{"compound": "YSc5N6", "space_group": "C2/m", "system": "neutral lithium interstitial defect (Li_i), cell size N_atoms = 24", "method": "DFT (PBE)", "theoretical gap between filled and empty levels [eV]": 0.000}
{"compound": "Ge3Si2", "space_group": "Cm", "system": "neutral missing silicon atom (v_Si) (site 2 of 4), cell size N_atoms = 30", "method": "AM05", "theoretical gap between filled and empty levels [eV]": 0.000}
{"compound": "Ga5P3AsSb", "space_group": "Cm", "method": "DFT (PBEsol)", "theoretical gap between filled and empty levels [eV]": 0.000}
{"compound": "Sc2CSe", "space_group": "R3m", "system": "neutral C vacancy, 28-atom cell", "method": "PW91", "theoretical gap between filled and empty levels [eV]": 0.138}
{"compound": "Sn2Ge3Si3", "space_group": "Cm", "system": "substitutional arsenic on the silicon site (As_Si) (next to 2 Ge, 1 Si and 1 Sn), with 16.7% arsenic", "method": "DFT-LDA", "theoretical gap between filled and empty levels [eV]": 0.000}
{"compound": "TiSnS3Se", "space_group": "P3m1", "system": "neutral Ti-on-Sn antisite (next to 6 S), 36-atom cell", "method": "r2SCAN+D3(BJ)", "theoretical gap between filled and empty levels [eV]": 0.000}
{"compound": "HfZrSSe3", "space_group": "P3m1", "system": "neutral Hf interstitial, under +0.75% of biaxial strain in the (0001) plane, 24-atom cell", "method": "rSCAN", "theoretical gap between filled and empty levels [eV]": 0.000}
{"compound": "Ga4Al3N4P3", "space_group": "Cm", "system": "substitutional carbon on the nitrogen site (C_N) (site 4 of 4), with 12.5% carbon", "method": "DFT (PBEsol)", "theoretical gap between filled and empty levels [eV]": 0.000}
{"compound": "LaY2N3", "space_group": "P-3m1", "method": "DFT (PBEsol)", "theoretical gap between filled and empty levels [eV]": 0.104}
{"compound": "thallium monoselenide (TlSe)", "space_group": "I4/mcm", "system": "substitutional sulfur on the selenium site (S_Se), 1 in every 16 substituted", "method": "RPBE", "theoretical gap between filled and empty levels [eV]": 0.000}
{"compound": "Bi2Sb2SeTe5", "space_group": "R3m", "system": "substitutional lead on the bismuth site (Pb_Bi) (site 1 of 2), with 25% lead", "method": "r2SCAN+rVV10", "theoretical gap between filled and empty levels [eV]": 0.000}
{"compound": "WOSe", "space_group": "P-6m2", "method": "HSE06 hybrid DFT", "remark": "doubtful: the step to a band edge, which was taken from another method's bands, may not hold here", "theoretical gap between filled and empty levels [eV]": 0.000}